DFT results

ordered AgGe0.5Si0.5S2 (Fmm2) was studied in DFT-LDA, where its V/N equals 20.2 Å³/atom.

Within r2SCAN meta-GGA, Si3C (R3m) (at 5 GPa) (remark: doubtful: the k-mesh, or the interpolation on it, may be too coarse) is found to have an electronic DOS in a window of about ±0.2 eV centered on the Fermi energy of 0.174 states/eV per atom, a mean magnitude of the group velocity on the Fermi surface of 7.406 10⁵ m/s, a direction-averaged Drude plasma frequency of 4.344 eV, a Drude ħω_p (ab-plane component) of 4.602 eV, a c-axis Drude plasma frequency of 3.775 eV and a direction-averaged ρλ of 20.71 10⁻¹⁶ Ω m².

ordered BeZn1.5Cd0.5SeTe2 (C2) was studied in r2SCAN meta-GGA, where its V/N equals 25.5 Å³/atom.

Within DFT (PBEsol), InPdSc (Cmcm) is found to have a calculated electronic band gap of 0.00 eV.

Within r2SCAN meta-GGA, Li2BeGeSe4 (I-4) is found to have a hole effective mass (harmonic mean over directions) of 0.482 m₀.

Within rVV10, ordered Hf0.5Zr0.5S1.5Te0.5 (Cm) (ε_biax = -0.75% in the (100) plane) is found to have an electronic DOS in a window of about ±0.2 eV centered on the Fermi energy of 0.127 states/eV per atom, an elastic strain energy of 1.163 meV atom⁻¹ and an average in-plane normal stress (+ tensile, − compressive) of -0.924 GPa.

Within r2SCAN+rVV10, BrClH2Pb2Se2 (Cm) is found to have a density of 5.758 g/cc, a ⟨d_NN⟩ of 2.164 Å, a lattice parameter along the a axis of 11.39 Å, a cell length b of 4.314 Å, a unit-cell parameter c of 8.977 Å and a β (conventional cell) of 115.6 °.

CGe5 (P3m1) was studied in PET-OMat-S (machine-learned potential), where its V/N equals 19.9 Å³/atom.

Within MACE-MPA-0+D3(BJ) (machine-learned potential), HfSe2IBr (C2) is found to have a V/N of 29.0 Å³/atom.

Within mBJ, Cd2S3Se3Zn4 (P3m1) is found to have a hole effective mass (harmonic mean over directions) of 0.615 m₀.

Pd2PtSc (P4/mmm) (external pressure of 10 GPa) was studied in DFT (PBEsol), where its minimum optical phonon frequency ω_min at the Γ point (imaginary modes negative) equals 144.2 cm-1.

AgTiZr (I4mm) (uniaxial strain ε = +2% along [100]) was studied in DFT-LDA, where its electronic DOS in a window of about ±0.2 eV centered on the Fermi energy equals 0.704 states/eV per atom and its mean magnitude of the group velocity on the Fermi surface equals 3.189 10⁵ m/s.

Ag3Co (I4/mmm) was studied in EAM (force field) (remark: not the ground state), where its bulk modulus equals 126 GPa.

Within DFT (PBEsol), As2GaIn2Sb (P-3m1) ([0001], [1-100] shear strain component = +2.25%) is found to have a calculated electronic band gap of 0.00 eV.

Al2BiPTe4 (P2/m) was studied in r2SCAN meta-GGA, where its V/N equals 26.8 Å³/atom.

Ge10PbSn (Cm) was studied in DFT (PBEsol), where its longitudinal acoustic velocity (polycrystalline average) equals 4.186 km s⁻¹, its speed of sound (shear waves, polycrystal) equals 2.377 km s⁻¹ and its Debye temperature from elastic constants equals 268.3 K.